DFT results

crystal & symmetry & theory & result \\
\hline
CH₈BeF₄LiNO & P2₁/c & r2SCAN+rVV10 & mean phonon frequency (F) 294 cm-1 \\
Ti$_3$AlC$_4$ & Pm$\bar{3}$m & r²SCAN & mean phonon frequency (Ti) 288 cm-1; mean phonon frequency (Al) 278 cm-1; mean phonon frequency (C) 560 cm-1 \\
orthorhombic cobalt diselenide & Pnnm & r²SCAN & mean phonon frequency (Co) 198 cm-1; mean phonon frequency (Se) 166 cm-1 \\
orthorhombic triiron boride & Pnma & r²SCAN & mean phonon frequency (Fe) 230 cm-1; mean phonon frequency (B) 507 cm-1 \\
ordered BaTe$_{0.5}$S$_{0.5}$ & R$\bar{3}$m & r2SCAN+rVV10 & mean phonon frequency (Ba) 85 cm-1; mean phonon frequency (Te) 88 cm-1; mean phonon frequency (S) 163 cm-1 \\
Ba$_3$SrIr$_2$O$_9$ & C2/c & r²SCAN & mean phonon frequency (Ba) 79 cm-1; mean phonon frequency (Sr) 178 cm-1; mean phonon frequency (Ir) 199 cm-1; mean phonon frequency (O) 374 cm-1 \\
Ba3YRhO6 & R-3c & r²SCAN & mean phonon frequency (Ba) 110 cm-1; mean phonon frequency (Y) 206 cm-1; mean phonon frequency (Rh) 234 cm-1; mean phonon frequency (O) 367 cm-1 \\
ZnNiCoF$_6$ & P$\bar{3}$1c & r2SCAN+U & mean phonon frequency (Zn) 192 cm-1; mean phonon frequency (Ni) 223 cm-1; mean phonon frequency (Co) 221 cm-1; mean phonon frequency (F) 304 cm-1 \\
CaGeSeO$_6$ & P312 & r²SCAN & mean phonon frequency (Ca) 208 cm-1; mean phonon frequency (Ge) 289 cm-1; mean phonon frequency (Se) 336 cm-1; mean phonon frequency (O) 502 cm-1 \\
Cs$_3$B$_6$H$_{12}$Se$_4$Br & P6$_3$mc & r²SCAN & mean phonon frequency (Cs) 49 cm-1; mean phonon frequency (B) 595 cm-1; mean phonon frequency (H) 1351 cm-1; mean phonon frequency (Se) 167 cm-1; mean phonon frequency (Br) 68 cm-1 \\
Ba4Mg(CN2)4F2 & P21/c & r²SCAN & mean phonon frequency (Ba) 98 cm-1; mean phonon frequency (Mg) 276 cm-1; mean phonon frequency (C) 865 cm-1; mean phonon frequency (N) 535 cm-1; mean phonon frequency (F) 228 cm-1 \\
ordered AuTe₀.₅S₀.₅ & Cm & r2SCAN+rVV10 & mean phonon frequency (Au) 87 cm-1; mean phonon frequency (Te) 130 cm-1; mean phonon frequency (S) 265 cm-1 \\
La3OsO7 & Cmcm & r²SCAN & mean phonon frequency (La) 133 cm-1; mean phonon frequency (Os) 187 cm-1; mean phonon frequency (O) 383 cm-1 \\
Cu5Ge & Cmmm & r²SCAN & mean phonon frequency (Cu) 155 cm-1; mean phonon frequency (Ge) 152 cm-1 \\
CsLiHgS$_2$ & Cmme & r2SCAN+rVV10 & mean phonon frequency (Cs) 53 cm-1; mean phonon frequency (Li) 311 cm-1; mean phonon frequency (Hg) 78 cm-1; mean phonon frequency (S) 204 cm-1 \\
Co$_3$In$_2$S$_2$ & R$\bar{3}$m & r²SCAN & mean phonon frequency 207 cm-1; Debye temperature of the mean phonon frequency 397 K; widest phonon gap 19 cm-1; zero point energy 38.5 meV/atom; isochoric specific heat at 298 K 0.336 J/(g K) \\
Pt2CrSe6 & C2/m & r2SCAN+rVV10 & mean phonon frequency (Pt) 138 cm-1; mean phonon frequency (Cr) 201 cm-1; mean phonon frequency (Se) 162 cm-1 \\
Sr4Zr4O11 & P1 & r²SCAN & mean phonon frequency (Sr) 123 cm-1; mean phonon frequency (Zr) 222 cm-1; mean phonon frequency (O) 366 cm-1 \\
FeOF (iron oxyfluoride) & Pmn2$_1$ & r2SCAN+U & mean phonon frequency (Fe) 257 cm-1; mean phonon frequency (O) 466 cm-1; mean phonon frequency (F) 273 cm-1 \\
CsO$_3$ (cesium ozonide) & P2$_1$/c & r²SCAN & mean phonon frequency (Cs) 57 cm-1; mean phonon frequency (O) 361 cm-1 \\
SrMgGe & Pnma & r²SCAN & mean phonon frequency (Sr) 107 cm-1; mean phonon frequency (Mg) 208 cm-1; mean phonon frequency (Ge) 128 cm-1 \\
InCrSe3 & Pnma & r2SCAN+rVV10 & mean phonon frequency (In) 129 cm-1; mean phonon frequency (Cr) 216 cm-1; mean phonon frequency (Se) 150 cm-1 \\
InAlO2 & R-3m & r²SCAN & mean phonon frequency 377 cm-1; Debye temperature of the mean phonon frequency 722 K; widest phonon gap 0 cm-1; zero point energy 70.0 meV/atom; isochoric specific heat at 298 K 0.428 J/(g K) \\
Pd$_2$SnO$_6$ & C2/m & r2SCAN+rVV10 & mean phonon frequency (Pd) 267 cm-1; mean phonon frequency (Sn) 194 cm-1; mean phonon frequency (O) 491 cm-1 \\
YMnGe & Pnma & r²SCAN & mean phonon frequency (Y) 142 cm-1; mean phonon frequency (Mn) 161 cm-1; mean phonon frequency (Ge) 158 cm-1 \\
ZnCoON & P4/nmm & r²SCAN & mean phonon frequency (Zn) 170 cm-1; mean phonon frequency (Co) 255 cm-1; mean phonon frequency (O) 405 cm-1; mean phonon frequency (N) 495 cm-1 \\
LaCuSb$_2$ & P4/nmm & r2SCAN+rVV10 & mean phonon frequency (La) 109 cm-1; mean phonon frequency (Cu) 115 cm-1; mean phonon frequency (Sb) 110 cm-1 \\
Sr2TaVO6 & I4/m & r2SCAN+U & mean phonon frequency (Sr) 128 cm-1; mean phonon frequency (Ta) 188 cm-1; mean phonon frequency (V) 312 cm-1; mean phonon frequency (O) 417 cm-1 \\
CdZnCo$_2$F$_8$ & Cmmm & r2SCAN+U & mean phonon frequency (Cd) 141 cm-1; mean phonon frequency (Zn) 186 cm-1; mean phonon frequency (Co) 216 cm-1; mean phonon frequency (F) 281 cm-1 \\
Ni$_2$FeTaO$_6$ & R3 & r2SCAN+U & mean phonon frequency (Ni) 222 cm-1; mean phonon frequency (Fe) 246 cm-1; mean phonon frequency (Ta) 170 cm-1; mean phonon frequency (O) 452 cm-1 \\
KReF$_8$ & P4/nmm & r²SCAN & mean phonon frequency (K) 92 cm-1; mean phonon frequency (Re) 217 cm-1; mean phonon frequency (F) 360 cm-1 \\
Mg2GeSe4 & I-42m & r2SCAN+rVV10 & mean phonon frequency (Mg) 246 cm-1; mean phonon frequency (Ge) 206 cm-1; mean phonon frequency (Se) 138 cm-1 \\